Computed values

Task: estimate the vdW-DF result for Ga8BiSe7 (C2/m) (short dopant–dopant distance).
Answer: calculated gap between the highest occupied and lowest unoccupied levels 0.206 eV

Q: What does HSE06 give for a neutral Bi vacancy in Sr2Bi2O5 (P21/c) (36-atom cell)?
A: The calculated gap between the highest occupied and lowest unoccupied levels is 1.963 eV, the net magnetic moment of the simulation cell (spin only) is 1 μB and the largest single-site spin moment (m_max) is 0.898 μB.

Q: What does LC-ωPBE give for Cd substituting for Ag (site 2 of 2) in Sc3PdAg3O8 (C2/m) (1 in 6)?
A: The calculated gap between the highest occupied and lowest unoccupied levels is 0.000 eV, the net magnetic moment of the simulation cell (spin only) is 1 μB and the largest single-site spin moment (m_max) is 0.379 μB.

Q: What does HSE06 give for the Sr_{Sc} defect (site 1 of 2) in cubic Sc2O3 (substitution level 1/16)?
A: The calculated gap between the highest occupied and lowest unoccupied levels is 0.000 eV.

Q: What does PBEsol give for In3Al2As2Sb3 (R3m)?
A: The calculated gap between the highest occupied and lowest unoccupied levels is 0.000 eV.

Task: estimate the HSE06+D3(BJ) result for the O_{F} defect (next to 1 As) in CuAsF5 (C2/c) (substitution level 1/20) (remark: not the ground state).
Answer: calculated gap between the highest occupied and lowest unoccupied levels 1.828 eV, net magnetic moment of the simulation cell (spin only) 4.999 μB and largest single-site spin moment (m_max) 1.047 μB

Task: estimate the HSE06 result for the Cl_{Te} defect (site 1 of 5) in CdHg5SeTe5 (P1) (substitution level 1/10).
Answer: calculated gap between the highest occupied and lowest unoccupied levels 0.000 eV

Q: What does HISS give for ScInMn2O6 (R3)?
A: The calculated gap between the highest occupied and lowest unoccupied levels is 1.623 eV and the largest single-site spin moment (m_max) is 4.260 μB.

Q: What does HSE06 give for In7N2PAs4 (Imm2)?
A: The calculated gap between the highest occupied and lowest unoccupied levels is 0.000 eV.

Task: estimate the LDA result for Ga3AlP2Sb2 (Cmm2).
Answer: calculated gap between the highest occupied and lowest unoccupied levels 0.186 eV

Task: estimate the optB86b-vdW result for the neutral Vac_{S} defect (3-fold site) in Na2NbVS4 (P-6m2) (32-atom simulation cell) (remark: doubtful: the moment doesn't fit the electron count, so bands are partly filled on this k-mesh).
Answer: calculated gap between the highest occupied and lowest unoccupied levels 0.000 eV

Q: What does HLE16 give for a neutral Ba-on-Sr antisite in BaSr2CrF8 (P-1) (36-atom cell)?
A: The calculated gap between the highest occupied and lowest unoccupied levels is 1.752 eV.

Q: What does LDA give for Ru substituting for Mg (site 1 of 2) in Mg2SiO4 (P-3m1) (1 in 8)?
A: The calculated gap between the highest occupied and lowest unoccupied levels is 0.837 eV.

Task: estimate the PBEsol0 result for the neutral V_{H} defect in SrH4O2I2 (C2/m) (27-atom simulation cell).
Answer: calculated gap between the highest occupied and lowest unoccupied levels 2.998 eV, net magnetic moment of the simulation cell (spin only) 1 μB and largest single-site spin moment (m_max) 0.292 μB

Task: estimate the HSE06 result for Ta substituting for Zr in a sheet of HfZrSnSe6 (1 in 4).
Answer: calculated gap between the highest occupied and lowest unoccupied levels 0.000 eV

Task: estimate the LDA result for Zn4S3Te (R3m).
Answer: calculated gap between the highest occupied and lowest unoccupied levels 0.050 eV

Q: What does PBEsol give for the neutral V_{As} defect (site 3 of 7) in In7GaPAs7 (P1) (32-atom simulation cell)?
A: The calculated gap between the highest occupied and lowest unoccupied levels is 0.000 eV.

Task: estimate the HSE06 result for a neutral Ga vacancy (site 3 of 5) in InGa5As3Sb3 (Pmm2) (24-atom cell).
Answer: calculated gap between the highest occupied and lowest unoccupied levels 0.000 eV

Task: estimate the HSE06 result for Ba3Au2Zn2As4 (P-3m1).
Answer: calculated gap between the highest occupied and lowest unoccupied levels 0.068 eV

Q: What does CAM-B3LYP give for the As_{Se} defect in AgCd2GaSe4 (I-42m) (substitution level 1/16)?
A: The calculated gap between the highest occupied and lowest unoccupied levels is 3.032 eV, the net magnetic moment of the simulation cell (spin only) is 1 μB and the largest single-site spin moment (m_max) is 0.338 μB.

Task: estimate the HSE06 result for the neutral V_{P} defect (next to 1 Al, 2 Ga and 1 In) in InGa2Al2P5 (Cm) (30-atom simulation cell).
Answer: calculated gap between the highest occupied and lowest unoccupied levels 0.000 eV

Q: What does r²SCANh+SOC give for Cu3AsS4 (Pmn21)?
A: The calculated gap between the highest occupied and lowest unoccupied levels is 0.970 eV.

Task: estimate the BEEF-vdW result for the As_{N} defect (site 2 of 3) in In4N3P (Pm) (substitution level 1/12).
Answer: calculated gap between the highest occupied and lowest unoccupied levels 0.000 eV

Task: estimate the HISS result for Sn substituting for Bi in CoBiAsO5 (P-1) (1 in 4).
Answer: calculated gap between the highest occupied and lowest unoccupied levels 2.179 eV, net magnetic moment of the simulation cell (spin only) 13 μB and largest single-site spin moment (m_max) 2.721 μB